Calculated properties

According to perturbation theory (r2SCAN), MgCdSn2O6 in R3 (temperature: 300, bands: hse06, carriers: electrons, doping: 19) has an AMSET input high-frequency relative permittivity of 3.9.